manganese iron sulfide MnFeS$_{2}$ (No. 115), 2D sheet, 2 layers by HSE06+D3(BJ) → calculated band gap 0.0 eV